Within HSE06 hybrid DFT, triclinic K2(NO2)(NO3) (P-1, No. 2) is found to have a calculated energy gap of 4.4 eV. orthorhombic ZnIn2GeN4 (Pmn21, No. 31) was studied in HSE06 hybrid DFT, where its calculated energy gap equals 1.7 eV. monoclinic magnesium cadmium zinc arsenide (Mg7CdZn16As16) (C2/m, No. 12) was studied in B3LYP, where its calculated energy gap equals 0.7 eV. KV2Te3 (R-3m) was studied in r2SCAN+rVV10, where its calculated energy gap equals 0.0 eV. triclinic barium zirconium molybdenum fluoride (Ba2Zr3MoF20) (P1, No. 1) was studied in r2SCAN meta-GGA, where its calculated energy gap equals 2.0 eV. Within r2SCANh, monoclinic Zn16Al15SbO16N16 (Cm, No. 8) is found to have a calculated energy gap of 2.9 eV. Ir8As23S (Pm) was studied in HSE06 hybrid DFT, where its calculated energy gap equals 0.8 eV. rhombohedral Sn2NbAsP6O24 (R3, No. 146) was studied in r2SCANh, where its calculated energy gap equals 4.5 eV.